Simulation summary

## hexagonal Tb₂Co₇B₃ (P6/mmm, #191)
DFT (r2SCAN) results
remark: 4f levels left out
calculated band gap: 0.0 eV

## orthorhombic BaIrO₂ (Cmcm, #63)
DFT (r2SCAN) results
electric field gradient Vzz at Ba: -14.2 ×10²¹ V/m²
EFG asymmetry parameter η at the Ba site: 0.92
Ba quadrupolar coupling constant CQ (absolute value): 81.3 MHz
highest nuclear quadrupole resonance frequency of barium: 46.0 MHz
electric field gradient Vzz at O: -8.60 ×10²¹ V/m²
EFG asymmetry parameter η at the O site: 0.22

## RbTlTcBr6 (C2/c)
r²SCAN+rVV10 results
total magnetic moment per atom: 0.0 μ_B/atom

## monoclinic Ba₄GaBi (C2/c, #15)
DFT (r2SCAN) results
formation energy per atom: -0.6 eV per atom